| compound | space group | case | theory | remark | result |
|---|---|---|---|---|---|
| gaseous YMe2⁻ | - | singlet, anion of: dimethylyttrium | ωB97X-D3(BJ) | - | ZPE correction 1.769 eV |
| the transition state of the gas-phase reaction MoF6 + cyclo[CH2SiH2CH2SiH2] → Mo(CH2SiH2CH2SiH2F)F5 | - | singlet path; second reactant: a molecular model of a carbosilane ring of two Si; surface modeled: a low-k organosilicate | ωB97X-D3(BJ) | - | magnitude of the imaginary vibrational frequency 242 1/cm; Hirshfeld partial charge summed over the first reactant's atoms -0.13 e |
| Al–H bond cleavage AlH* → Al* + H* on the Al/Rh-terminated (110) face of RhAl | - | - | optB88-vdW//rev-vdW-DF2 | the same calculation in rev-vdW-DF2 missed its lab check | transition-state energy relative to the adsorbed reactant 0.42 eV |
| aqueous Si-Si cleavage reaction between H3PO4 and the SiH2(SiH3)-SiH3 cluster model of silicon | - | reactants plus 3 explicit H2O, etchant conc. 1 M, direct non-adduct route | LC-ωPBE-D3(BJ)/SMD//B3LYP-D4 | this method missed its lab check | Gibbs free energy of the reactant complex relative to the separated reactants at 25 °C 29.1 kJ mol⁻¹; activation free energy with respect to the isolated reactants at 25 °C (Si–Si scission with Si–O formation and 2 H transfers) 142.8 kJ mol⁻¹; free energy of the product complex with respect to the isolated reactants at 25 °C -32.5 kJ mol⁻¹ |
| ordered Hf0.5Zr0.5O2 | Pc, no. 7 | substitutional Ga on the Hf site, polar orthorhombic phase, Hf and Zr in alternate (001) planes, charge -1, atom: O with 1 Hf at 2.03 Å and 2 Zr at 2.03 to 2.14 Å, 2.7 Å from the defect | r2SCAN meta-GGA | - | net Bader charge on O in the ground state -1.29 e; shift in the QTAIM atomic charge of O from its value in the defect-free crystal 0.06 e |
| polar orthorhombic hafnium oxide | Pca21, no. 29 | vacant O site, O site surrounded by 4 Hf atoms averaging 2.18 Å away, m_tot(q = +2) = 0 μB, m_tot(q = +1) = 1 μB, q = +1 not in its ground-state configuration | HISS | - | mass-weighted structural difference ΔQ = (Σ mi ΔR_i²)^½ between charge states +2 and +1 5.25 amu^½ Å; maximum displacement of any atom between the q = +2 and q = +1 geometries 0.29 angstrom |
| adsorbed SiBr3N(CH3)2 on Si-terminated Mo5Si3(110) | - | - | r2SCAN+rVV10//rev-vdW-DF2 | the same calculation in rev-vdW-DF2 missed its lab check | energy of adsorption (negative = exothermic) -0.71 eV; E_f vs. CH4(g), NH3(g), SiH4(g), HBr(g) and H2(g) -1.56 eV |
| oxygen vacancy in amorphous Ga–Zn–O (Ga:Zn = 2:1) | - | - | HSE06 (relaxed in HSE06) | a learned potential made the glass; probably too shallow; leaves out levels buried in the valence band | standard deviation over sites of the occupied Kohn-Sham defect level, charge 0 0.35 eV |
| gas-phase ligand-exchange reaction TiCl4 + SiH(CH3)3 → TiHCl3 + SiCl(CH3)3 | - | - | transition-state theory with Eckart tunneling on PW6B95-D3(BJ)//ωB97X-D3(BJ) | not checked against measurements | log₁₀[k∞(100 °C)/(cm³ molec⁻¹ s⁻¹)] -27.4; log₁₀[k∞(200 °C)/(cm³ molec⁻¹ s⁻¹)] -24.6; log₁₀[k∞(300 °C)/(cm³ molec⁻¹ s⁻¹)] -22.8; log₁₀[k∞(400 °C)/(cm³ molec⁻¹ s⁻¹)] -21.4 |
| quartz (silica) | P3221, no. 154 | substitutional Sr on the Si site | HSE06 hybrid DFT | this charge state isn't settled | shortest Sr–O bond length, q = 0 2.27 angstrom; displacement of Sr from the lattice site in charge state 0 1.54 angstrom; shortest Sr–O bond length, q = -2 2.24 angstrom; displacement of Sr from the lattice site in charge state -2 0.33 angstrom |
| 4H-silicon carbide | - | substitutional Mo on the C site, 4H, 1×10²⁰ cm⁻³ of neutral Mo_C(h), relaxed off-center, Mo_i–V_C-like | PBEsol (partly with r2SCAN force constants) + T-matrix and Boltzmann transport | the same calculation in r2SCAN missed its lab check; from a small supercell, whose images affect the defect strongly | mean phonon-defect scattering rate τ⁻¹ at a frequency of 2 THz 1.4 ns⁻¹; mean phonon-defect scattering rate τ⁻¹ at a frequency of 3 THz 11 ns⁻¹; mean phonon-defect scattering rate τ⁻¹ at a frequency of 4 THz 81 ns⁻¹; mean phonon-defect scattering rate τ⁻¹ at a frequency of 6 THz 260 ns⁻¹; mean phonon-defect scattering rate τ⁻¹ at a frequency of 8 THz 200 ns⁻¹; mean phonon-defect scattering rate τ⁻¹ at a frequency of 12 THz 180 ns⁻¹ |
| Mo(HF)(NH)F/β-Mo2N(001) (mixed Mo/N termination) | - | - | r2SCAN+rVV10//rev-vdW-DF2 | the same calculation in rev-vdW-DF2 missed its lab check; some starts fell apart, so it may be short-lived | E_form using solid Mo and HF, NH3 and H2 gases as references -2.11 eV |